Calculated properties

DFT-HSE06 run on SrMgPdZn in R3m, Pd_Mg×, supercell size: 32 atoms, reference: pure elements (remark: doubtful: it includes the strain energy of another functional's geometry) finished: formation energy = -0.71 eV
DFT-PBEsol run on bcc strontium, O_i×, supercell size: 32 atoms, reference: pure elements finished: formation energy = -5.20 eV
DFT-PBEsol run on K2Te5 in C2/m, Cu_i×, K-rich environment, 28 atoms per supercell finished: formation energy = 0.41 eV
DFT (LDA) run on TaNbMo2S8 in Pmm2, S_i×, supercell size: 24 atoms, reference: pure elements (remark: doubtful: it includes the strain energy of another functional's geometry) finished: formation energy = 1.05 eV
r2SCAN+rVV10+SOC run on CdZn6Te7 in R3m, V_Te× (site 4 of 7), supercell size: 42 atoms, reference: pure elements (remark: doubtful: it includes the strain energy of another functional's geometry) finished: formation energy = 3.50 eV
DFT-PBEsol run on Y2CuCo3Ge4 in P-4m2, V_Co× (5-fold site), supercell size: 30 atoms, reference: pure elements finished: formation energy = 0.55 eV
r2SCAN+SOC run on Au2Cu3InSn6 in P-3m1, Cu_Sn× (site 1 of 3), supercell size: 36 atoms, reference: pure elements (remark: doubtful: it includes the strain energy of another functional's geometry) finished: formation energy = 0.22 eV
optB88-vdW run on Nb5WC3N3 in P3m1, V_C× (site 1 of 3), supercell size: 48 atoms, reference: pure elements (remark: doubtful: it includes the strain energy of another functional's geometry) finished: formation energy = 1.33 eV
DFT-HSE06 run on YSc2InN in P4/mmm, neutral H interstitial, 30-atom cell, from the pure elements (remark: doubtful: it includes the strain energy of another functional's geometry) finished: formation energy = 0.14 eV
MS1 run on MoCo2Ni in I4/mmm, V_Ni×, supercell size: 32 atoms, reference: pure elements (remark: doubtful: it includes the strain energy of another functional's geometry) finished: formation energy = 1.81 eV
DFT (LDA) run on BaSrCoWO6 in F-43m, Sr_Ba×, supercell size: 40 atoms, reference: pure elements (remark: not the ground state; doubtful: it includes the strain energy of another functional's geometry) finished: formation energy = 0.17 eV
DFT-PBEsol run on PtCu3Al3 in R3m, neutral Pt-on-Al antisite (next to 6 Al and 6 Cu), 28-atom cell, from the pure elements (remark: doubtful) finished: formation energy = -1.05 eV
SOGGA11 run on Ca5CoO6 in C2/m, Ca_i×, supercell size: 36 atoms, reference: pure elements (remark: doubtful: it includes the strain energy of another functional's geometry) finished: formation energy = 1.56 eV
DFT-r2SCAN run on CsSrN9 in C2/c, neutral Sr vacancy, 44-atom cell, from the pure elements finished: formation energy = 9.01 eV
AM05 run on MoAl12 in Im-3, Al_Mo×, Mo-rich environment, 52 atoms per supercell (remark: doubtful: it includes the strain energy of another functional's geometry) finished: formation energy = 2.16 eV
TM run on MgSc2MoO6 in R3, Mg_Sc× (site 1 of 2), supercell size: 40 atoms, reference: pure elements (remark: doubtful: it includes the strain energy of another functional's geometry) finished: formation energy = 2.37 eV
HSE06+D3(BJ) run on Hf3TaSe8 in P-3m1, Hf_i×, supercell size: 36 atoms, reference: pure elements (remark: doubtful: it includes the strain energy of another functional's geometry) finished: formation energy = -2.11 eV
DFT (LDA) run on Ba3CaIr2O9 in P-3m1, N_i×, supercell size: 30 atoms, reference: pure elements (remark: doubtful: it includes the strain energy of another functional's geometry) finished: formation energy = 1.57 eV
DFT-HSE06 run on Lu5Ge3C in P6_3/mcm, Ge_C×, supercell size: 36 atoms, reference: pure elements (remark: doubtful: it includes the strain energy of another functional's geometry) finished: formation energy = 0.25 eV
MACE-MPA-0 (machine-learned potential) run on Li3RhH4 in Cmcm, neutral Li interstitial, 48-atom cell, from the pure elements finished: formation energy = -0.52 eV
DFT-r2SCAN run on Cs3OsO4 in I4/mmm, V_Cs× (4-fold site), supercell size: 32 atoms, reference: pure elements (remark: doubtful: the cells may differ in a second way, such as a distortion that only some of them made, so their differences needn't come from the stated change) finished: formation energy = 1.07 eV
DFT-PBEsol run on Y3PdCu2 in P4/mmm, neutral Y vacancy (next to 4 Cu and 4 Pd), 24-atom cell, from the pure elements (remark: doubtful) finished: formation energy = 2.28 eV
DFT-PBEsol run on HfZr4Ag in P4/mmm, neutral Zr vacancy (next to 4 Ag and 8 Zr), 24-atom cell, from the pure elements finished: formation energy = 2.33 eV
DFT-r2SCAN run on Cd5Zn3S8 in P3m1, neutral Zn vacancy (site 2 of 3), 48-atom cell, from the pure elements finished: formation energy = 4.66 eV